First-principles data

Crystal  System  Method  Average relative change in lattice parameter for an unconstrained cell [%]  Linear lattice dilation per unit dopant density [Å³]
GaSb (F-43m) with Sc replacing 3.12% of the Ga atoms (5.5×10²⁰ cm⁻³)  periodically repeated neutral impurities, r2SCAN+rVV10 lattice of the pure host  r2SCAN  0.281  5.12